Within PBEsol (partly with r²SCAN force constants) + T-matrix and Boltzmann transport, P at the O position in monoclinic HfO2 (within the RTA at 300 K, 1×10²⁰ cm⁻³ defects of net charge +1, phosphorus displaced on relaxation to a quasi-interstitial position by the empty threefold oxygen site, scattering by free electrons and holes omitted) (remark: the same calculation in r2SCAN missed its lab check on dopants that give free carriers; the defect's scattering is probably a little low; the host's anharmonic force constants fit less well than usual) is found to have a vibrational frequency below which modes carry 50% of the phonon heat flux of 2.1 THz and a phonon MFP at 50% thermal conductivity accumulation of 34 nm.
diamond(100)-(2×1), with one H on each dimer atom, after replacing 15.8 H per nm² by Br (periodic surface cell, 1.01 nm² in area) was studied in r²SCAN+rVV10 (remark: a rebuilt layer, which a real surface needn't reach; from a provisional projection), where its initial-state average ICOHP of the back bonds to C left unbroken, for surface C that gains 1 added Br neighbors equals -10.30 eV and its ICOHP_avg,after of retained C–C back bonds for surface C coordinated by 1 added Br equals -11.54 eV.